Simulation summary

Crystal	Space group	Case	Functional	Remark	Surface formation energy [J/m2]	observed
Li2ScBiS4	C2/m	(010) surface, 5.7 Å film	PBE	-	0.76	-
FeW3	Fm-3m	(110) surface, 8.7 Å thick layer	PBEsol	-	3.23	-
ordered NiGe0.5Si0.5	P21	(100) surface, 13.8 Å thick layer	LDA	doubtful: it includes the strain energy of another functional's geometry	0.88	-
W2B	I4/mcm	(101) surface, 9.0 Å film	PBEsol	-	3.68	-
Ta2V	Fmmm	(001) surface, 6.6 Å thick layer	LDA	doubtful: it includes the strain energy of another functional's geometry	2.82	-
In3PAsSb	Imm2	(100) surface, 8.9 Å thick layer	PBE	-	0.41	-
alpha-GeTe	R3m	(11-20) surface, 10.6 Å thick layer	PBEsol	doubtful: it includes the strain energy of another functional's geometry	0.41	-
ordered In0.5Al0.5Sb	I-42d	(110) surface, 4.5 Å thick layer	PET-OMat-S (machine-learned potential)	-	0.37	-
CaMgTe2	P3m1	(11-20) surface, 9.5 Å film	PET-OMAD-S (machine-learned potential)	-	0.29	-
CoNi6	C2/m	(100) surface, 5.0 Å film	PET-OMat-S (machine-learned potential)	-	2.33	-
InBi	F-43m	(110) surface, 4.8 Å thick layer	PET-MAD-S 1.6 (machine-learned potential)	-	0.32	-
WC-type MoP	-	(11-20) surface, 4.9 Å thick layer	PW91	doubtful: it includes the strain energy of another functional's geometry	2.17	-
low quartz (SiO2)	-	(0001) surface, 5.5 Å thick layer	PET-OMat-S (machine-learned potential)	-	2.23	SiO2 (quartz, P3121): mean surface energy = 0.78 J/m² (powder)
ordered HgSe0.2Te0.8	Cm	(010) surface, 4.6 Å thick layer	PBE+D3(BJ)	doubtful: it includes the strain energy of another functional's geometry	0.26	-
hR3-CaSi2	-	(11-20) surface, 7.6 Å thick layer	vdW-DF	-	1.13	-
zinc blende AlN	-	(110) surface, 13.9 Å thick layer	LDA	doubtful: it includes the strain energy of another functional's geometry	2.56	-
D022 NbGa3	-	(100) surface, 9.4 Å thick layer	PBEsol	-	1.77	-
MgGeN2	R-3m	(10-10) surface, 4.3 Å thick layer	PBE	doubtful: it includes the strain energy of another functional's geometry	2.11	-
NiAl4	R-3m	(10-11) surface, 9.8 Å thick layer	MACE-MPA-0 (machine-learned potential)	-	1.06	-
Au5CuSn6	P-3m1	(10-10) surface, 3.7 Å thick layer	PET-OMAD-S (machine-learned potential)	-	0.58	-
NiAs-type ZrTe	P63/mmc	(11-20) surface, 3.7 Å thick layer	PBEsol	-	0.94	-
LuNi2B2C	I4/mmm	(100) surface, 3.5 Å film	PBEsol	doubtful: it includes the strain energy of another functional's geometry	2.61	-
ordered Sc0.5In0.5N	R-3m	(11-20) surface, 6.5 Å thick layer	MACE-MPA-0 (machine-learned potential)	-	1.63	-
SrCu2N2	P2/m	(110) surface, 5.0 Å thick layer	PBEsol	-	0.22	-
Mg4ZnO5	Immm	(001) surface, 22.6 Å film	PBE	-	2.14	-
GaAlN2	R3m	(11-20) surface, 6.3 Å film	PET-OMat-S (machine-learned potential)	-	1.97	-
WMo2	Fmmm	(001) surface, 13.3 Å film	SevenNet-0 (machine-learned potential)	-	2.47	-
AlYO3	P3m1	(11-20) surface, 6.6 Å thick layer	PBEsol	-	0.34	-
Ru2CoAl3	Cmmm	(100) surface, 8.3 Å thick layer	r²SCAN	-	2.48	-
ordered PbS0.5Se0.5	P4/mmm	(110) surface, 12.0 Å thick layer	PBE	doubtful: it includes the strain energy of another functional's geometry	0.24	-
perovskite LaScO3	-	(001) surface, 5.6 Å thick layer	MACE-MPA-0+D3(BJ) (machine-learned potential)	-	1.45	-
PtSeTe	P3m1	(11-20) surface, 9.8 Å thick layer	PBE	-	0.74	-